DFT results

OFR2 run on cubic Mo3Ru (Pm-3n) finished: calculated energy band gap = 0.00 eV [experiment: band gap 0 eV (A15, a metal, no gap)]
EV93 run on Hf2SnPtSe8 (P3m1) finished: m_e* = 0.48 m_0
rev-vdW-DF2 run on monoclinic HfMoGe4 (C2/m) finished: density of states N(E) averaged over approximately E_F ± 0.2 eV = 0.312 states/eV per atom
MACE-MPA-0 (machine-learned potential) run on orthorhombic Sc3Ir2Cu (Cmmm) finished: Hill shear modulus = 58.10 GPa, isotropic Young's modulus in the Voigt–Reuss–Hill (VRH) scheme = 152.8 GPa, Hill-averaged Poisson ratio = 0.315, speed of sound (longitudinal, polycrystalline) = 4.751 km/s, isotropic aggregate V_S = 2.468 km/s, θ_D^el = 320.4 K
optB86b-vdW run on hexagonal Hf4ZnC2P (P-6m2) finished: average volume per atom = 15.6 Å³/atom
r2SCAN+D3(BJ) run on Cr2S3Se (P3m1) finished: lattice parameter a = 3.072 Å, lattice constant c = 12.40 Å, volumetric mass density = 4.575 g/cm³, mean nearest-neighbor separation = 2.300 Å, smallest first-neighbour distance of chromium = 2.273 Å, longest Cr bond length in the first coordination shell = 2.393 Å
HSE06+D3 run on orthorhombic La2S2BrI (Pmm2) finished: average volume per atom = 36.8 Å³/atom
DFT (r2SCAN) run on B19 MoPt, +1.2% shear deformation between [010] and [001] finished: lowest zone-center optical phonon frequency (negative if imaginary) = 95.36 cm-1
HSEsol run on orthorhombic VCu2 (Cmcm) finished: calculated energy band gap = 0.00 eV
vdW-DF3-opt2 run on trigonal CsNaZn2P2 (P-3m1) finished: enthalpy of formation = -0.44 eV per atom
DFT (PBEsol) run on Al2BAs3 (Imm2), +0.5% biaxial strain in the (100) plane finished: lattice parameter a = 3.742 Å, lattice parameter b = 11.46 Å, lattice constant c = 5.487 Å, volumetric mass density = 4.088 g/cm³, mean nearest-neighbor separation = 2.217 Å, smallest first-neighbour distance of aluminum = 2.426 Å
TASK run on Rb2Na2MgZn3P4 (Fmm2) finished: m_e* = 0.30 m_0
M08-SO run on triclinic AuGaTe2 (P1), biaxial ε_∥ = +1%, (001) plane finished: calculated energy band gap = 2.60 eV
hybrid DFT (HSE06) run on rhombohedral Pb2Si3Ge5 (R3m), lattice parameters set to Sn2Si3Ge5 values finished: density of states N(E) averaged over approximately E_F ± 0.2 eV = 0.061 states/eV per atom
MACE-MPA-0 (machine-learned potential) run on hexagonal AlGa (P-6m2) finished: average volume per atom = 17.6 Å³/atom
PBEsol+DMFT run on orthorhombic YNiB2 (Amm2), 6 GPa finished: largest local d moment surviving at long times in the paramagnet = 0.077 μB, largest unscreened (instantaneous) d-shell local moment = 1.074 μB, quasiparticle mass enhancement factor m*/m_b = 1.089